Relaxed structures from a DFT study of a Si dangling bond (backed by three Si) near the interface of HfO2 on Si(001)

They can include metastable forms and reference structures, such as a clean host or a free molecule. Learned potentials proposed many of the starting structures, and made any amorphous part.

A reaction's end (H6Hf39NO90Si104, net moment 1 μB), relaxed in r2SCAN:
240
Lattice="10.8885 0 0 0 10.8885 0 -0.3885 -0.5417 31.6355" pbc="T T T"
O 1.318 9.35 0.154
O 1.182 4.15 0.271
Si 7.632 8.38 0.382
Si 0.148 10.48 0.397
Si 5.352 10.707 0.421
Si 2.392 3.071 0.542
Si 10.856 5.189 0.643
Si 7.436 3.178 0.726
Si 5.82 4.973 0.717
Si 2.382 8.219 0.678
Si 1.221 1.314 1.671
Si 9.315 9.479 1.689
Si 6.524 1.338 1.831
Si 9.292 4.027 1.916
Si 3.963 4.109 1.92
Si 6.684 6.795 1.889
Si 3.917 9.501 1.868
Si 1.127 6.749 1.958
Si 8.001 -0.016 3.1
Si 10.713 2.605 3.135
Si 2.54 0.018 3.163
Si 5.27 8.127 3.217
Si 10.617 8.154 3.19
Si 5.207 2.661 3.271
Si 2.574 5.447 3.262
Si 8.04 5.473 3.285
Si 9.341 1.308 4.53
Si 1.177 4.02 4.518
Si 1.143 9.528 4.505
Si 6.651 9.521 4.514
Si 3.861 1.321 4.614
Si 6.615 4.067 4.56
Si 3.898 6.811 4.611
Si 9.37 6.809 4.642
Si 5.277 -0.036 5.905
Si 10.686 -0.033 5.908
Si 2.512 2.7 5.939
Si 7.991 2.695 5.892
Si 5.255 5.421 5.937
Si 10.744 5.404 5.914
Si 2.504 8.178 5.904
Si 7.972 8.174 5.93
Si 1.147 1.337 7.273
Si 6.625 1.339 7.272
Si 3.887 4.062 7.297
Si 9.35 4.06 7.252
Si 1.19 6.782 7.286
Si 6.616 6.803 7.273
Si 3.891 9.511 7.258
Si 9.335 9.511 7.297
Si 2.535 -0.01 8.607
Si 5.261 2.697 8.642
Si 10.694 2.71 8.626
Si 7.994 5.437 8.598
Si 5.233 8.143 8.622
Si 10.696 8.136 8.638
Si 7.973 -0.016 8.655
Si 2.544 5.432 8.666
Si 3.871 1.339 9.994
Si 9.341 1.365 9.993
Si 1.162 4.058 10.005
Si 6.637 4.095 9.964
Si 3.919 6.786 10.024
Si 9.338 6.767 10
Si 1.192 9.509 9.964
Si 6.576 9.503 9.991
Si 10.738 0.005 11.308
Si 7.997 2.763 11.329
Si 7.92 8.103 11.324
Si 2.541 8.162 11.343
Si 5.212 -0.022 11.361
Si 2.528 2.708 11.373
Si 5.284 5.408 11.375
Si 10.704 5.415 11.378
Si 9.313 9.519 12.543
Si 6.559 1.447 12.614
Si 1.178 1.348 12.749
Si 3.904 4.056 12.736
Si 1.22 6.774 12.697
Si 9.352 4.069 12.773
Si 6.621 6.743 12.785
Si 3.861 9.499 12.759
Si 7.974 0.071 13.799
Si 10.634 8.143 13.884
Si 2.528 0.009 14.146
Si -0.135 2.742 14.145
Si 5.242 2.705 14.13
Si 2.599 5.441 14.124
Si 5.206 8.099 14.105
Si 7.985 5.373 14.193
Si 6.628 9.637 15.116
Si 9.237 1.349 15.291
Si 1.065 9.442 15.288
Si 9.431 6.806 15.379
Si 1.284 4.08 15.505
Si 3.927 1.319 15.57
Si 6.583 4.029 15.59
Si 3.957 6.734 15.626
Si 8.06 8.39 16.391
Si 10.307 -0.276 16.527
Si 2.067 7.756 16.56
Si 5.542 -0.002 16.762
Si 7.676 2.312 16.777
Si 2.874 2.994 16.912
Si 5.154 5.202 17.106
Si 0.114 6.483 17.129
O 9.099 9.562 17.152
O 6.624 1.132 17.304
O 6.972 7.661 17.312
O 4.01 4.046 17.55
H 10.531 7.654 17.949
O 10.663 0.354 18.013
H 8.37 2.857 17.97
O 5.072 9.891 17.985
N 2.249 8.715 18.055
H 1.442 9.33 18.082
O 0.083 5.245 18.181
O 2.353 2.332 18.31
O 5.775 5.728 18.528
H 2.082 8.072 18.824
Hf 6.013 7.979 19.055
Hf 9.242 10.231 19.31
O 7.76 8.95 19.417
Hf 0.993 1.426 19.499
O 3.991 7.774 19.644
Hf 3.654 9.924 19.662
O 1.649 10.408 19.74
O 10.537 2.819 19.802
O 8.63 6.143 19.822
O 8.069 0.878 19.861
O 4.308 1.008 19.939
O 5.972 2.981 20.014
Hf 10.131 4.836 19.964
Hf 3.953 3.13 20.239
O 10.143 8.756 20.325
Hf 6.841 4.934 20.444
O 2.501 4.536 20.514
O 5.486 9.672 20.593
O 8.504 3.772 20.663
O 10.442 0.384 20.805
Hf 6.234 0.841 20.76
O 6.566 7.089 20.756
O 2.092 1.983 21.097
O 4.838 5.017 21.074
Hf 3.367 6.563 21.184
Hf 8.416 7.842 21.181
Hf 9.19 1.994 21.396
O 0.354 5.262 21.545
Hf 0.868 9.579 21.528
O 1.534 7.629 21.576
O 3.002 10.002 21.667
O 7.616 9.886 21.888
O 7.286 1.913 22.168
O 4.095 2.829 22.265
Hf 1.661 3.792 22.306
O 9.152 6.335 22.42
O 4.462 7.598 22.378
O 6.918 4.929 22.502
O 5.254 0.421 22.646
O -0.234 2.814 22.574
Hf 3.212 0.829 22.746
Hf 5.693 9.087 22.753
O 10.182 8.721 22.874
O 3.054 5.383 22.964
Hf 0.172 6.751 23.008
Hf 5.05 4.491 23.247
O 1.081 -0.25 23.282
O 7.427 7.955 23.254
O 9.205 0.767 23.415
O 2.044 2.236 23.688
Hf 8.615 9.744 23.729
Hf 7.846 6.003 24.019
Hf 0.21 1.474 24.103
Hf 6.798 1.468 24.087
O 0.87 5.03 24.068
O 6.068 3.247 24.423
O 1.655 7.714 24.354
O 3.304 -0.265 24.507
O 5.738 5.975 24.529
O 6.678 10.339 24.455
O 9.946 6.649 24.846
O 4.972 8.581 24.763
Hf 2.635 5.968 24.965
O 3.688 4.21 25.122
O 8.56 4.418 25.215
Hf 1.667 9.562 25.286
O 5.125 1.337 25.572
O 0.264 2.853 25.554
O 8.88 9.609 25.714
O 0.728 0.387 25.808
O 8.005 1.496 25.771
Hf 10.523 4.795 25.777
O 7.66 7.039 25.848
Hf 4.799 10.271 25.895
Hf 5.682 7.247 26.102
Hf 4.374 2.962 26.45
O 3.669 6.821 26.501
O 1.421 5.644 26.556
Hf 9.416 7.763 26.578
O 0.363 8.691 26.747
Hf 7.79 3.28 26.827
O 3.068 9.477 26.796
O 5.93 4.173 26.909
O 6.241 9.196 27.058
Hf 8.015 -0.14 27.313
Hf 0.476 1.816 27.374
O 2.501 2.683 27.368
O 9.767 3.367 27.358
O 9.899 5.981 27.514
O 4.498 0.334 27.934
O 9.823 0.485 27.877
O 7.091 1.696 28.013
Hf 2.334 6.662 28.128
O 6.124 6.727 28.117
O 8.903 8.886 28.224
O 1.437 0.213 28.562
O 7.828 4.319 28.739
O 3.672 5.284 28.693
Hf -0.065 9.711 28.701
O 4.731 2.946 28.785
Hf 3.132 9.929 28.812
Hf 5.861 4.885 28.883
Hf 10.074 4.615 29.021
O 1.652 8.46 29.015
O 0.519 2.971 29.103
O 6.943 -0.445 29.199
Hf 2.494 3.622 29.172
O 1.194 5.365 29.19
Hf 6.375 8.476 29.178
Hf 5.643 1.162 29.282
O 4.393 8.446 29.25
O 7.492 7.354 30.495
O 10.197 10.244 30.518
O 4.421 -0.035 30.643
O 2.77 2.422 30.749
O 5.362 4.871 30.8
H 7.258 2.301 30.88
O 9.756 5.12 30.913
H 2.647 6.996 31.161
O 6.084 9.018 31.581

A reaction's end (H6Hf39NO90Si104, net moment 1 μB), relaxed in r2SCAN:
240
Lattice="10.8885 0 0 0 10.8885 0 -0.3885 -0.5417 31.6355" pbc="T T T"
O 6.539 9.609 0.019
O 1.366 9.374 0.165
O 1.203 4.167 0.303
Si 7.665 8.404 0.398
Si 0.173 10.48 0.397
Si 5.424 10.759 0.472
Si 2.405 3.077 0.56
Si 7.478 3.191 0.75
Si 5.852 4.978 0.72
Si 10.87 5.204 0.652
Si 2.429 8.241 0.683
Si 1.237 1.321 1.682
Si 9.355 9.484 1.711
Si 6.582 1.367 1.892
Si 9.32 4.044 1.945
Si 3.996 4.112 1.926
Si 6.712 6.807 1.894
Si 3.959 9.529 1.876
Si 1.161 6.768 1.955
Si 8.052 -0.005 3.132
Si 2.568 0.031 3.172
Si 10.743 2.617 3.154
Si 5.302 8.143 3.225
Si 10.657 8.165 3.207
Si 5.24 2.684 3.3
Si 2.606 5.46 3.261
Si 8.064 5.492 3.302
Si 1.211 4.036 4.524
Si 1.178 9.542 4.519
Si 6.686 9.531 4.527
Si 3.887 1.335 4.625
Si 9.38 1.321 4.555
Si 6.644 4.09 4.583
Si 3.928 6.825 4.614
Si 9.401 6.824 4.654
Si 5.306 -0.024 5.915
Si 10.724 -0.02 5.931
Si 8.021 2.709 5.91
Si 10.775 5.416 5.925
Si 2.537 8.189 5.916
Si 8.005 8.188 5.948
Si 2.541 2.717 5.953
Si 5.284 5.443 5.954
Si 1.179 1.354 7.289
Si 6.652 1.352 7.281
Si 3.916 4.08 7.306
Si 9.383 4.073 7.263
Si 1.218 6.796 7.295
Si 6.647 6.819 7.289
Si 3.923 9.524 7.267
Si 9.367 9.526 7.312
Si 2.568 0.002 8.622
Si 10.722 2.723 8.648
Si 8.026 5.447 8.614
Si 5.263 8.159 8.64
Si 8.002 -0.001 8.671
Si 5.289 2.712 8.654
Si 2.57 5.446 8.681
Si 10.727 8.15 8.659
Si 3.898 1.357 10.003
Si 9.366 1.379 10.01
Si 1.194 4.071 10.017
Si 6.666 4.105 9.972
Si 3.943 6.802 10.033
Si 9.368 6.779 10.012
Si 1.223 9.527 9.979
Si 6.604 9.52 10.003
Si -0.121 0.022 11.332
Si 7.946 8.116 11.341
Si 5.24 -0.003 11.377
Si 2.555 2.718 11.396
Si 8.015 2.771 11.357
Si 5.311 5.42 11.38
Si 10.736 5.427 11.396
Si 2.571 8.18 11.366
Si 6.57 1.459 12.643
Si 9.347 9.524 12.554
Si 3.948 4.062 12.737
Si 1.253 6.785 12.709
Si 1.202 1.363 12.776
Si 9.38 4.081 12.78
Si 6.638 6.756 12.786
Si 3.89 9.528 12.773
Si 8 0.074 13.822
Si 10.664 8.156 13.914
Si 2.663 5.456 14.12
Si 5.235 8.124 14.12
Si 2.554 0.023 14.179
Si -0.121 2.749 14.172
Si 5.246 2.703 14.181
Si 8.006 5.391 14.189
Si 6.677 9.629 15.138
Si 9.248 1.349 15.318
Si 1.099 9.455 15.315
Si 9.461 6.79 15.391
Si 1.31 4.119 15.505
Si 3.914 1.324 15.636
Si 6.623 4.048 15.585
Si 3.974 6.787 15.639
Si 8.094 8.363 16.453
Si 10.327 10.597 16.547
Si 1.999 7.701 16.567
Si 0.361 5.914 16.698
Si 5.54 -0.014 16.774
Si 7.679 2.315 16.804
Si 2.901 3.056 16.966
Si 5.221 5.267 17.088
O 9.18 9.485 17.177
O 6.615 1.137 17.294
O 6.956 7.668 17.318
O 4.078 4.114 17.445
O 10.648 0.36 18.013
H 8.372 2.853 17.998
O 5.064 9.852 17.952
N 2.012 8.477 18.143
H 2.7 0.264 18.156
O 0.054 5.498 18.223
H 1.229 9.118 18.213
O 2.364 2.655 18.44
O 5.8 5.749 18.53
H 1.873 7.802 18.889
Hf 5.974 8.023 19.093
Hf 1.106 1.325 19.427
O 7.763 8.943 19.419
Hf 9.262 10.218 19.351
O 3.95 7.773 19.619
Hf 3.522 9.957 19.561
O 10.615 2.774 19.742
O 8.051 0.855 19.824
O 1.487 10.25 19.829
Hf 10.145 4.791 19.928
O 8.616 6.113 19.859
O 4.283 1.024 20.009
O 5.948 2.997 19.97
Hf 3.93 3.137 20.232
O 10.125 8.695 20.333
Hf 6.833 4.922 20.433
O 2.474 4.553 20.545
O 5.437 9.676 20.535
O 8.509 3.732 20.578
Hf 6.215 0.807 20.743
O 10.415 0.363 20.82
O 6.537 7.098 20.766
O 2.073 1.944 21.091
O 4.822 5.016 21.064
Hf 3.344 6.55 21.166
Hf 8.407 7.802 21.182
Hf 9.199 1.977 21.345
O 0.293 5.207 21.549
O 1.503 7.568 21.606
Hf 0.831 9.506 21.589
O 2.962 10.013 21.657
O 7.568 9.874 21.884
O 7.289 1.902 22.125
O 4.064 2.83 22.267
Hf 1.633 3.757 22.302
O 9.113 6.296 22.445
O 4.428 7.587 22.37
O 6.902 4.913 22.484
O 5.257 0.415 22.641
O -0.261 2.777 22.572
Hf 3.22 0.825 22.706
Hf 5.659 9.067 22.712
O 10.107 8.659 22.871
O 3.038 5.364 22.969
Hf 0.131 6.695 23.016
Hf 5.033 4.471 23.234
O 7.385 7.938 23.261
O 1.003 -0.335 23.357
O 9.152 0.745 23.434
O 2.009 2.184 23.673
Hf 8.57 9.714 23.726
Hf 6.813 1.461 24.047
Hf 7.807 5.982 24.022
Hf 0.175 1.435 24.104
O 0.846 4.989 24.067
O 6.1 3.241 24.384
O 1.619 7.679 24.363
O 3.284 -0.281 24.486
O 5.698 5.958 24.526
O 6.646 10.337 24.471
O 4.951 8.564 24.744
O 9.921 6.617 24.859
Hf 2.615 5.934 24.951
O 3.667 4.168 25.121
O 8.533 4.399 25.212
Hf 1.641 9.549 25.258
O 5.106 1.349 25.547
O 0.224 2.82 25.552
O 8.858 9.585 25.711
O 0.721 0.373 25.835
O 7.987 1.482 25.773
Hf 10.49 4.763 25.776
Hf 4.803 10.273 25.843
O 7.623 7.011 25.861
Hf 5.642 7.239 26.093
Hf 4.327 2.928 26.465
O 1.392 5.589 26.544
O 3.634 6.788 26.502
Hf 9.387 7.74 26.572
Hf 7.748 3.268 26.81
O 0.337 8.669 26.752
O 3.071 9.44 26.767
O 5.885 4.154 26.903
O 6.218 9.19 27.047
Hf 7.988 -0.139 27.292
Hf 0.441 1.796 27.375
O 2.454 2.666 27.381
O 9.728 3.345 27.36
O 9.878 5.96 27.518
O 4.466 0.346 27.912
O 9.799 0.455 27.883
O 7.077 1.701 28.012
Hf 2.262 6.614 28.102
O 6.065 6.729 28.126
O 8.869 8.857 28.226
O 1.413 0.185 28.569
O 7.79 4.325 28.733
O 3.62 5.277 28.717
Hf -0.091 9.684 28.688
Hf 3.106 9.894 28.73
O 4.692 2.944 28.791
Hf 5.817 4.878 28.869
Hf 10.019 4.589 29.021
O 1.648 8.421 28.994
O 0.473 2.946 29.12
O 6.939 -0.438 29.178
Hf 2.446 3.605 29.182
O 1.142 5.337 29.197
Hf 6.404 8.484 29.161
Hf 5.612 1.155 29.267
O 4.443 8.554 29.342
O 7.507 7.378 30.513
O 10.192 10.209 30.525
O 4.527 0.082 30.738
O 2.753 2.416 30.759
O 5.374 4.865 30.805
H 7.32 2.294 30.92
O 9.743 5.1 30.93
H 2.691 7.012 31.17

A reaction's end (H6Hf39NO90Si104, net moment 1 μB), relaxed in r2SCAN:
240
Lattice="10.8885 0 0 0 10.8885 0 -0.3885 -0.5417 31.6355" pbc="T T T"
O 1.296 9.313 0.158
O 1.176 4.119 0.266
Si 7.612 8.35 0.379
Si 0.142 10.459 0.409
Si 5.329 10.677 0.428
Si 2.396 3.05 0.536
Si 7.418 3.151 0.731
Si 5.805 4.95 0.723
Si 10.859 5.164 0.657
Si 2.364 8.19 0.69
Si 1.223 1.288 1.678
Si 9.299 9.45 1.688
Si 6.51 1.306 1.835
Si 9.284 3.996 1.917
Si 3.954 4.08 1.931
Si 6.673 6.766 1.897
Si 3.901 9.469 1.882
Si 1.122 6.717 1.98
Si 7.986 -0.052 3.109
Si 10.704 2.572 3.142
Si 2.527 -0.014 3.18
Si 5.257 8.092 3.231
Si 10.6 8.122 3.201
Si 5.193 2.626 3.282
Si 2.565 5.41 3.282
Si 8.029 5.437 3.293
Si 9.331 1.271 4.54
Si 1.166 3.981 4.535
Si 1.129 9.491 4.522
Si 6.64 9.484 4.531
Si 3.851 1.284 4.632
Si 6.605 4.029 4.575
Si 3.889 6.773 4.632
Si 9.357 6.771 4.655
Si 5.264 -0.076 5.924
Si 10.671 -0.071 5.928
Si 7.98 2.653 5.908
Si 10.73 5.364 5.93
Si 2.489 8.135 5.924
Si 7.96 8.133 5.949
Si 2.498 2.659 5.959
Si 5.246 5.38 5.959
Si 1.135 1.294 7.297
Si 6.615 1.295 7.292
Si 3.874 4.019 7.32
Si 9.341 4.016 7.272
Si 1.173 6.736 7.31
Si 6.608 6.76 7.298
Si 3.881 9.466 7.278
Si 9.324 9.467 7.321
Si 2.52 -0.062 8.627
Si 7.987 5.391 8.621
Si 5.221 8.098 8.647
Si 7.959 -0.063 8.678
Si 5.248 2.648 8.662
Si 10.682 2.665 8.653
Si 2.524 5.383 8.69
Si 10.681 8.087 8.666
Si 3.855 1.285 10.014
Si 9.33 1.314 10.017
Si 1.148 4.009 10.042
Si 6.629 4.047 9.98
Si 3.898 6.739 10.042
Si 9.323 6.719 10.036
Si 1.183 9.455 9.993
Si 6.565 9.456 10.022
Si 10.722 -0.056 11.326
Si 7.985 2.712 11.345
Si 5.196 -0.07 11.385
Si 2.51 2.636 11.394
Si 5.264 5.356 11.373
Si 10.696 5.375 11.415
Si 2.531 8.107 11.375
Si 7.901 8.051 11.357
Si 6.548 1.396 12.631
Si 9.306 9.462 12.576
Si 3.912 3.982 12.728
Si 1.223 6.723 12.746
Si 1.164 1.264 12.777
Si 9.334 4.018 12.794
Si 6.572 6.692 12.799
Si 3.854 9.445 12.794
Si 7.952 0.011 13.793
Si 10.638 8.107 13.916
Si -0.158 2.653 14.139
Si 5.242 2.651 14.128
Si 2.622 5.361 14.091
Si 2.518 -0.065 14.181
Si 7.934 5.327 14.173
Si 5.183 8.044 14.15
Si 6.654 9.566 15.148
Si 9.194 1.285 15.294
Si 9.398 6.729 15.352
Si 1.053 9.402 15.379
Si 1.299 3.986 15.479
Si 3.946 1.258 15.567
Si 6.559 3.987 15.6
Si 3.897 6.665 15.656
Si 1.822 7.466 16.423
Si 8.102 8.322 16.406
Si 10.292 10.58 16.533
Si 0.224 5.719 16.573
Si 5.548 -0.039 16.742
Si 7.655 2.269 16.768
Si 2.915 2.925 16.881
Si 5.135 5.167 17.11
O 9.167 9.454 17.204
O 6.618 1.086 17.346
O 6.995 7.614 17.334
O 4.024 3.981 17.604
O 10.599 0.381 18.014
H 8.366 2.823 17.95
O 5.008 9.867 17.979
O -0.019 5.462 18.179
N 1.65 7.791 18.249
O 2.345 2.303 18.287
O 5.721 5.742 18.54
H 1.33 8.733 18.502
H 0.989 7.108 18.636
H 2.573 7.688 18.734
Hf 5.989 7.989 19.004
Hf 9.212 10.237 19.298
Hf 0.992 1.39 19.446
O 7.708 8.985 19.406
O 1.708 10.272 19.523
O 3.91 7.907 19.581
Hf 3.742 10.08 19.74
O 10.579 2.838 19.759
O 8.594 6.158 19.85
O 8.093 0.919 19.89
O 4.348 1.111 19.923
Hf 10.12 4.856 19.937
O 5.982 3.036 20.059
Hf 3.934 3.212 20.181
O 10.131 8.753 20.286
O 2.485 4.597 20.477
Hf 6.844 4.973 20.452
O 8.521 3.786 20.652
O 6.524 7.134 20.736
O 5.509 9.771 20.659
O 10.502 0.377 20.781
Hf 6.267 0.969 20.784
O 2.087 1.989 21.053
O 4.826 5.084 21.066
Hf 3.382 6.64 21.203
Hf 8.385 7.864 21.174
Hf 9.233 2.021 21.383
O 0.34 5.292 21.52
Hf 0.868 9.602 21.501
O 1.541 7.663 21.564
O 2.954 10.117 21.647
O 7.675 9.906 21.884
O 7.342 1.972 22.201
O 4.03 2.919 22.228
Hf 1.671 3.829 22.277
O 9.149 6.375 22.424
O 4.452 7.721 22.355
O 6.914 4.955 22.503
O -0.206 2.843 22.553
O 5.261 0.524 22.655
Hf 3.212 0.906 22.763
O 10.219 8.755 22.848
Hf 5.74 9.171 22.777
O 3.045 5.462 22.945
Hf 0.173 6.776 22.997
Hf 5.03 4.541 23.237
O 7.435 7.985 23.248
O 1.083 -0.218 23.277
O 9.244 0.793 23.408
O 2.048 2.294 23.687
Hf 8.657 9.775 23.724
Hf 7.854 6.028 24.027
Hf 0.222 1.509 24.105
Hf 6.82 1.508 24.118
O 0.872 5.061 24.057
O 1.656 7.753 24.34
O 5.979 3.252 24.406
O 6.714 10.377 24.409
O 3.318 -0.21 24.508
O 5.745 6.015 24.517
O 9.953 6.679 24.842
O 4.993 8.632 24.768
Hf 2.628 6.017 24.97
O 3.682 4.268 25.103
O 8.559 4.438 25.23
Hf 1.668 9.599 25.28
O 5.174 1.347 25.634
O 0.271 2.889 25.553
O 8.876 9.638 25.715
O 0.74 0.428 25.805
O 8.021 1.533 25.785
Hf 10.533 4.831 25.781
O 7.671 7.071 25.843
Hf 4.778 10.296 25.93
Hf 5.696 7.283 26.102
Hf 4.409 3.016 26.42
O 3.68 6.867 26.49
O 1.429 5.693 26.563
Hf 9.43 7.794 26.582
O 0.363 8.735 26.728
O 3.053 9.521 26.801
Hf 7.827 3.301 26.881
O 5.969 4.199 26.907
O 6.24 9.218 27.063
Hf 8.026 -0.127 27.336
Hf 0.501 1.848 27.377
O 2.534 2.709 27.351
O 9.804 3.41 27.373
O 9.91 6.016 27.521
O 9.835 0.521 27.878
O 4.508 0.329 27.97
O 7.115 1.704 28.043
Hf 2.386 6.706 28.145
O 6.14 6.744 28.109
O 8.919 8.921 28.223
O 1.447 0.244 28.565
O 3.711 5.297 28.667
Hf -0.058 9.743 28.709
O 4.759 2.958 28.771
O 7.848 4.334 28.759
Hf 3.128 9.957 28.848
Hf 5.884 4.903 28.897
Hf 10.134 4.654 29.036
O 1.639 8.489 29.014
O 0.562 3.001 29.101
O 6.938 -0.447 29.213
Hf 2.539 3.636 29.167
O 1.239 5.395 29.194
O 4.339 8.396 29.199
Hf 6.333 8.48 29.195
Hf 5.657 1.174 29.306
O 7.458 7.331 30.481
O 10.209 10.251 30.527
O 4.399 -0.076 30.634
O 2.788 2.425 30.742
O 5.346 4.854 30.802
H 7.23 2.274 30.88
O 9.781 5.126 30.922
H 2.63 6.973 31.168
O 6.05 8.983 31.56

A reaction's end (H6Hf39NO90Si104, net moment 1 μB), relaxed in r2SCAN:
240
Lattice="10.8885 0 0 0 10.8885 0 -0.3885 -0.5417 31.6355" pbc="T T T"
O 6.653 9.749 0.008
O 1.406 9.443 0.144
O 1.227 4.213 0.278
Si 7.71 8.48 0.38
Si 0.186 10.513 0.382
Si 5.54 -0.001 0.494
Si 2.416 3.105 0.523
Si -0.007 5.238 0.622
Si 5.883 5.006 0.734
Si 2.474 8.309 0.657
Si 7.535 3.24 0.768
Si 1.25 1.363 1.667
Si 9.396 9.517 1.727
Si 4.021 9.604 1.833
Si 4.02 4.123 1.906
Si 1.196 6.815 1.91
Si 6.742 6.863 1.871
Si 6.665 1.436 1.958
Si 9.359 4.098 1.964
Si 2.604 0.07 3.148
Si 8.108 0.027 3.164
Si 10.774 2.656 3.159
Si 2.63 5.491 3.229
Si 5.331 8.195 3.204
Si 10.702 8.191 3.203
Si 5.268 2.729 3.318
Si 8.09 5.549 3.299
Si 1.247 4.072 4.52
Si 1.222 9.575 4.508
Si 6.717 9.561 4.532
Si 3.915 1.364 4.622
Si 9.429 1.356 4.575
Si 6.675 4.139 4.587
Si 3.958 6.858 4.588
Si 9.436 6.86 4.656
Si 5.331 0.002 5.917
Si 10.769 0.005 5.939
Si 8.048 2.741 5.913
Si 10.802 5.442 5.926
Si 2.569 8.211 5.91
Si 2.572 2.746 5.952
Si 5.307 5.483 5.953
Si 8.037 8.217 5.953
Si 1.22 1.378 7.295
Si 6.68 1.376 7.283
Si 3.946 4.105 7.306
Si 9.414 4.096 7.268
Si 1.248 6.819 7.295
Si 6.678 6.844 7.293
Si 3.953 9.541 7.268
Si 9.402 9.551 7.316
Si 2.598 0.016 8.63
Si 8.05 5.465 8.62
Si 5.292 8.178 8.647
Si 8.028 0.018 8.676
Si 5.314 2.73 8.659
Si 10.753 2.741 8.651
Si 2.594 5.461 8.685
Si 10.753 8.166 8.665
Si 3.928 1.366 10.011
Si 9.399 1.393 10.011
Si 1.219 4.084 10.03
Si 6.693 4.117 9.979
Si 3.973 6.811 10.034
Si 9.393 6.793 10.02
Si 1.25 9.538 9.987
Si 6.634 9.533 10.013
Si -0.1 0.03 11.339
Si 5.265 0.001 11.391
Si 2.58 2.719 11.406
Si 8.048 2.78 11.358
Si -0.137 5.436 11.411
Si 5.334 5.426 11.389
Si 7.966 8.12 11.357
Si 2.596 8.179 11.369
Si 6.613 1.459 12.641
Si 9.369 9.531 12.565
Si 3.973 4.064 12.747
Si 1.28 6.786 12.72
Si 1.225 1.362 12.787
Si 9.393 4.088 12.799
Si 6.656 6.754 12.807
Si 3.917 9.513 12.781
Si 8.014 0.065 13.842
Si 10.692 8.165 13.918
Si 2.672 5.44 14.135
Si 5.242 8.102 14.149
Si 2.575 0 14.18
Si -0.103 2.75 14.179
Si 5.308 2.718 14.171
Si 8.015 5.389 14.225
Si 6.695 9.604 15.16
Si 9.266 1.352 15.321
Si 1.127 9.435 15.349
Si 9.503 6.79 15.388
Si 1.329 4.098 15.53
Si 3.993 1.306 15.571
Si 6.628 4.045 15.648
Si 3.966 6.754 15.668
Si 8.133 8.35 16.457
Si 10.362 -0.267 16.559
Si 2.014 7.68 16.63
Si 0.343 5.87 16.741
Si 5.573 -0.035 16.8
Si 7.706 2.301 16.834
Si 2.926 2.95 16.924
Si 5.16 5.216 17.152
O 9.204 9.503 17.184
O 6.669 1.094 17.315
O 7.01 7.644 17.338
O 4.019 4.051 17.508
O 10.654 0.41 18.028
H 8.417 2.816 18.024
O 5.037 9.861 17.994
O -0.219 5.326 18.147
N 2.117 8.506 18.175
O 2.393 2.233 18.281
H 1.279 9.069 18.274
O 5.743 5.778 18.575
H 2.012 7.694 18.861
Hf 6.01 7.917 19.109
Hf 9.254 10.246 19.305
H 1.936 6.42 19.426
O 7.736 8.979 19.436
Hf 1.028 1.436 19.55
O 4.026 7.716 19.646
Hf 3.591 9.784 19.656
O 1.636 10.394 19.714
O 5.99 3.185 19.781
O 8.497 6.178 19.831
O 8.049 0.86 19.897
O 10.601 2.876 19.88
Hf 10.06 4.879 19.989
O 4.465 0.888 20.063
O 10.156 8.732 20.236
Hf 4.114 2.983 20.364
O 2.529 4.249 20.541
Hf 6.785 4.923 20.495
O 5.425 9.487 20.604
O 8.485 3.777 20.697
O 10.429 0.39 20.784
Hf 6.314 0.457 20.914
Hf 3.087 6.325 20.987
O 6.504 7.166 20.953
O 2.165 1.827 21.165
O 4.792 4.959 21.166
Hf 8.458 7.844 21.186
Hf 9.136 1.977 21.41
O 0.416 5.257 21.498
Hf 0.841 9.541 21.515
O 1.44 7.63 21.667
O 2.963 9.955 21.658
O 7.574 9.842 21.869
O 7.203 1.832 22.19
Hf 1.569 3.666 22.293
O 4.139 7.425 22.332
O 4.371 2.602 22.371
O 9.108 6.243 22.363
O 10.592 2.771 22.609
O 6.877 4.798 22.565
Hf 5.539 8.645 22.605
O 5.318 0.062 22.797
Hf 3.289 0.715 22.804
O 10.028 8.648 22.76
O 2.97 5.19 22.932
Hf 0.12 6.698 23.009
O 9.212 0.676 23.304
Hf 4.992 4.434 23.309
O 7.422 7.939 23.312
O 0.944 10.472 23.331
O 2.019 2.11 23.658
Hf 8.568 9.708 23.705
O 0.782 4.957 24.034
Hf 7.787 5.978 23.994
Hf 0.167 1.376 24.1
Hf 6.674 1.488 24.12
O 1.556 7.602 24.378
O 5.651 6.005 24.458
O 3.172 10.394 24.464
O 6.158 3.285 24.717
O 5.068 8.579 24.688
O 9.868 6.629 24.82
Hf 2.572 5.854 24.922
O 6.797 -0.352 24.988
O 3.672 4.128 25.108
O 8.534 4.432 25.13
O 4.773 1.327 25.218
Hf 1.539 9.455 25.268
O 0.23 2.793 25.527
O 8.173 1.641 25.603
O 8.995 9.517 25.636
Hf 10.46 4.715 25.743
O 0.669 0.319 25.814
Hf 4.738 10.261 25.776
O 7.565 6.934 25.89
Hf 5.596 7.206 26.14
Hf 4.389 2.89 26.468
O 1.347 5.533 26.499
O 3.584 6.746 26.455
Hf 9.334 7.668 26.579
Hf 7.617 3.37 26.654
O 3.023 9.329 26.727
O 0.303 8.568 26.817
Hf 7.853 -0.095 26.937
O 5.761 4.383 26.903
O 6.122 9.153 27.036
Hf 0.355 1.779 27.342
O 2.441 2.691 27.34
O 9.629 3.32 27.293
O 6.569 1.732 27.42
O 9.827 5.902 27.484
O 4.279 0.408 27.8
O 9.671 0.445 27.767
Hf 2.147 6.599 28.062
O 5.998 6.828 28.205
O 8.744 8.82 28.173
O 1.3 0.17 28.512
Hf -0.252 9.718 28.64
Hf 2.985 9.854 28.638
O 7.697 4.263 28.678
O 4.645 3.012 28.769
O 3.535 5.345 28.764
O 6.966 -0.239 28.945
Hf 5.752 4.946 28.878
Hf 9.934 4.526 28.984
O 1.612 8.39 28.997
Hf 5.506 1.171 29.117
O 0.405 2.919 29.071
Hf 2.398 3.613 29.129
O 1.044 5.312 29.135
Hf 6.472 8.624 29.124
O 4.518 8.857 29.401
O 7.547 7.474 30.49
O 10.149 10.199 30.513
O 2.703 2.41 30.699
O 4.726 0.334 30.822
O 5.362 4.882 30.822
O 9.707 5.062 30.9
H 7.399 2.325 30.955
H 2.725 7.073 31.143
